r2SCAN+rVV10 run on slab model of the tetragonal Hf₀.₅Zr₀.₅O₂ (101) surface (P42/nmc, free-standing, 6 cation layers), indexed on a 3.6 × 3.6 × 5.2 Å cell, Hf and Zr in alternate planes, with 2 H2O taken up on each face per 45 Å² cell (remark: not checked against measurements; sensitive to the arrangement of H) finished: absolute electrostatic potential energy difference between the vacuum regions on either side of the slab = 0.16 eV, change in ionization potential relative to the bare film (from the bulk VBM, averaged over both surfaces) = -0.53 eV
r2SCAN on r2SCAN+rVV10 geometries run on polar o-phase (Pca21) HfO₂ (100) film with 2 layers of metal ions and vacuum on both sides, polar axis c, with 2 H2O taken up on each face per 25 Å² cell (remark: not checked against measurements; sensitive to the arrangement of H) finished: absolute electrostatic potential energy difference between the vacuum regions on either side of the slab = 0.00 eV
r2SCAN+rVV10 run on a free-standing (111) film of 2 cation layers cut from monoclinic (P21/c) ZrO2, with 4 H2O taken up on each face per 49 Å² cell (remark: not checked against measurements; sensitive to the arrangement of H) finished: absolute electrostatic potential energy difference between the vacuum regions on either side of the slab = 0.02 eV, change in ionization potential relative to the bare film (from the bulk VBM, averaged over both surfaces) = -0.74 eV